DFT results

ZnZrSc2 (110) surface (No. 123), 9.0 Å film / r2SCAN / DOS near EF (about ±0.2 eV): 0.762 states/eV per atom
PdHf2Ge2 (No. 127), arsenic substitutional on germanium, 1 in 12 / BEEF-vdW / DOS near EF (about ±0.4 eV): 0.410 states/eV per atom
Ti2Te (I4/mmm), neutral Ti vacancy, 27-atom cell / r2SCAN / mean radial displacement of the defect's first coordination shell (positive outward): 0.011 Å / largest host-atom relaxation distance: 0.139 Å
WNiLaNaO6 (No. 11), calcium substitutional on sodium, 1 in 4 / PBEsol+DMFT / long-time d-shell moment in the paramagnet (maximum over sites): 1.859 μ_B / instantaneous d-shell moment (maximum over sites): 1.906 μ_B
Bi3Ba7O2 (No. 139), neutral barium monovacancy (site 2 of 3), 24-atom cell, from the pure elements / r²SCAN+SOC (remark: doubtful: it includes the strain energy of another functional's geometry) / defect formation energy: 1.3 eV
CrSi2-type NbGe2 (0001) surface, 13.5 Å film / HSE06 / DOS near EF (about ±0.2 eV): 0.560 states/eV per atom
La3CuO6, (110) film, about 10 Å thick (on the ordered crystal's own axes) / HSE06 / ionization potential: 6.1 eV
AuNi4La2Sb3 (No. 115), neutral nickel monovacancy (site 1 of 3), 30-atom cell / vdW-DF2 / DOS near EF (about ±0.4 eV): 0.586 states/eV per atom
MoWGeSi3 (No. 123), neutral germanium-on-molybdenum antisite, 48-atom cell / HSE06 / DOS near EF (about ±0.4 eV): 0.144 states/eV per atom
AlGaIn2NP3 (No. 8) / SOGGA (remark: doubtful: it includes the strain energy of another functional's geometry) / formation energy referenced to the R3m phases of Ga3AlNP3 and In3AlNP3: -45.34 meV per atom
Zr5FeZn4 (P4/mmm) / r2SCAN / volume: 18 A^3/atom
ZnHg4Cd3S8 (No. 6), neutral sulfur monovacancy (site 4 of 8), 32-atom cell / r2SCAN / mean radial displacement of the defect's first coordination shell (positive outward): -0.160 Å / largest host-atom relaxation distance: 1.734 Å